{"compound": "Gd2SCl4(001) slab", "space_group": "C2/c, no. 15", "system": "10.3-Å-thick slab", "method": "r2SCAN", "magnetic moment [Bohr magnetons per atom]": 2.0}
{"compound": "Ga2Zn3AlCu10", "space_group": "Amm2, no. 38", "method": "EV93", "DOS within ~0.4 eV of EF [states/eV per atom]": 0.259}
{"compound": "WTa2TiN4(11-20) slab", "space_group": "P3m1, no. 156", "system": "5.8-Å-thick slab", "method": "r²SCAN+D3(BJ)+SOC", "remark": "doubtful: it includes the strain energy of another functional's geometry", "surface energy γ [J/m2]": 3.5}
{"compound": "Cd5S2Se2Te(010) slab", "space_group": "Cm, no. 8", "system": "8.6-Å-thick slab", "method": "HISS", "EA [eV]": 3.9}
{"compound": "CaLaPd4Ge2", "space_group": "P-6m2", "method": "vdW-DF3-opt1", "DOS within ~0.2 eV of EF [states/eV per atom]": 0.581}
{"compound": "SnSiGe2(010) slab", "space_group": "Pmc2_1, no. 26", "system": "14.2 Å thick hydrogen-passivated film", "method": "LAK", "VBM depth below vacuum [eV]": 4.3}
{"compound": "RhCo3", "space_group": "P63/mmc", "system": "neutral C interstitial, 24-atom cell", "method": "r2SCAN", "remark": "doubtful", "total spin moment ms of the cell [μB]": 38.15}
{"compound": "In2FeSe4", "space_group": "I-42m, no. 121", "system": "Li atom occupying a Fe lattice site (LiFe), substituted fraction x = 1/5", "method": "r2SCAN", "DOS within ~0.4 eV of EF [states/eV per atom]": 0.153, "near-EF spin polarization [%]": -92.34, "total spin moment ms of the cell [μB]": 17, "largest atomic spin magnetic moment [μB]": 3.534}
{"compound": "Bi2PdRuHf2(010) slab", "space_group": "I-42d, no. 122", "system": "6.8-Å-thick slab", "method": "r2SCAN", "remark": "doubtful: it includes the strain energy of another functional's geometry", "surface energy γ [J/m2]": 1.4}
{"compound": "CrMo2Nb3C5N", "space_group": "Cm, no. 8", "method": "PET-OMat-S (machine-learned potential)", "remark": "not the ground state", "volume [Å³ per atom]": 11}
{"compound": "BaRb2O2", "space_group": "C2/m, no. 12", "system": "F atom occupying an O lattice site (FO), substituted fraction x = 1/14", "method": "PBEsol", "remark": "doubtful", "total spin moment ms of the cell [μB]": 0.000, "largest atomic spin magnetic moment [μB]": 0.000}
{"compound": "K2NiF4-type RuSr2O4", "method": "PBEsol+DMFT", "maximum long-time d-shell magnetic moment in the paramagnetic phase [μB]": 0.847, "largest equal-time local magnetic moment of any d shell [μB]": 1.735}
{"compound": "Al4Se4TeS", "space_group": "Pmm2, no. 25", "method": "HSE06", "enthalpy of formation [eV per atom]": -1.0}
{"compound": "WNb5C3N3", "space_group": "P3m1, no. 156", "system": "B atom occupying a N lattice site (BN) (site 2 of 3), substituted fraction x = 1/12", "method": "mBEEF", "DOS within ~0.4 eV of EF [states/eV per atom]": 0.433}
{"compound": "ZnAg2AsS4", "space_group": "I-4, no. 82", "system": "neutral Ag vacancy (VAg) (site 1 of 2), supercell of 32 atoms", "method": "r2SCAN", "DOS within ~0.4 eV of EF [states/eV per atom]": 0.309}
{"compound": "NiSc2La", "space_group": "P4/mmm, no. 123", "system": "Co atom occupying a Ni lattice site (CoNi), substituted fraction x = 1/8", "method": "r2SCAN", "ΔE_sub [eV]": 0.5}
{"compound": "Al6As5Sb", "space_group": "R3", "system": "neutral Sb-on-As antisite (site 3 of 3), 48-atom cell, from the pure elements", "method": "SevenNet-0 (machine-learned potential)", "formation energy E_f [eV]": 0.7}
{"compound": "ZrWCoSi2", "space_group": "I-4m2", "system": "neutral Si vacancy, 25-atom cell", "method": "PBEsol", "DOS within ~0.4 eV of EF [states/eV per atom]": 0.830, "total spin moment ms of the cell [μB]": 0.000, "largest atomic spin magnetic moment [μB]": 0.000}
{"compound": "Al3Cu2Ni3", "space_group": "P-1, no. 2", "method": "r²SCAN+rVV10", "DOS within ~0.4 eV of EF [states/eV per atom]": 0.425}
{"compound": "Nb8Ge", "space_group": "Fmmm, no. 69", "system": "neutral Ge-on-Nb antisite defect (GeNb) (next to 2 Ge and 12 Nb), 36-atom supercell, Ge-rich conditions", "method": "SevenNet-0 (machine-learned potential)", "formation energy E_f [eV]": -1.0}
{"compound": "Mo5V4(110) slab", "space_group": "I4/mmm, no. 139", "system": "6.5-Å-thick slab", "method": "HSE06", "DOS within ~0.2 eV of EF [states/eV per atom]": 0.869}
{"compound": "Ni2ZrHfGe4", "space_group": "P4mm, no. 99", "system": "Mn atom occupying a Ni lattice site (MnNi), substituted fraction x = 1/8", "method": "r2SCAN", "ΔE_sub [eV]": 0.9}
{"compound": "Al3CuRu2", "system": "(010)-oriented slab, approximately 12 Å thick, {110} in cubic notation, with iridium replacing the outermost ruthenium", "method": "rMS-RPBEl", "DOS within ~0.2 eV of EF [states/eV per atom]": 0.357}
{"compound": "CoPtCu", "space_group": "P4mm", "method": "EAM (force field)", "elastic constant C44 [GPa]": 84.41, "ν (Hill average)": 0.366, "longitudinal sound velocity vl (polycrystalline) [km s⁻¹]": 4.168, "speed of sound (shear waves, polycrystal) [km s⁻¹]": 1.915, "Debye temperature from elastic wave velocities [K]": 278.3}
{"compound": "K4Cu2PSb", "space_group": "Amm2", "system": "Cs substituting for K (site 1 of 2), 1 in 16", "method": "r2SCAN", "length of lattice vector a [Å]": 6.161, "lattice parameter b [Å]": 10.34, "c-axis length [Å]": 7.528, "doped-site bond distance d_avg, averaged over the 15 nearest neighbours [Å]": 3.798, "per-atom volume change ΔV/V0 [%]": 1.562}
{"compound": "TaRh5Ga4", "space_group": "P4/mmm", "system": "(110) surface, 6.2 Å film", "method": "HSE06", "calculated band gap [eV]": 0.0}
{"compound": "NaKTeBr6", "space_group": "P312, no. 149", "system": "neutral Na self-interstitial (Na_i), 27-atom cell, μi = μi(pure element)", "method": "MACE-MPA-0 (machine-learned potential)", "formation energy E_f [eV]": -2.6}
{"compound": "Zn3Cd2Mg3S8", "space_group": "Pm, no. 6", "system": "In atom occupying a Mg lattice site (InMg) (site 3 of 3), substituted fraction x = 1/6", "method": "r²SCAN0", "calculated highest occupied to lowest unoccupied eigenvalue gap [eV]": 0.000}
{"compound": "GaInScN3", "space_group": "P3m1, no. 156", "system": "Cd atom occupying a Sc lattice site (CdSc) (site 2 of 2), substituted fraction x = 1/6", "method": "r2SCAN", "remark": "doubtful", "total spin moment ms of the cell [μB]": 0.428, "largest atomic spin magnetic moment [μB]": 0.100}
{"compound": "Sn3CuAu2(11-20) slab", "space_group": "P6_322, no. 182", "system": "7.4-Å-thick slab", "method": "HSE06", "work function Φ [eV]": 4.3}
{"compound": "Zn3MgSeTe3(010) slab", "space_group": "Cm, no. 8", "system": "4.3-Å-thick slab", "method": "BEEF-vdW", "EA [eV]": 3.4}
{"compound": "Ni5B3", "space_group": "Fmmm, no. 69", "system": "Pt atom occupying a Ni lattice site (PtNi) (4-fold site), substituted fraction x = 1/20", "method": "r2SCAN", "length of lattice vector a [Å]": 7.373, "lattice parameter b [Å]": 7.388, "c-axis length [Å]": 10.17, "doped-site bond distance d_avg, averaged over the 4 nearest neighbours [Å]": 2.157, "per-atom volume change ΔV/V0 [%]": 2.647}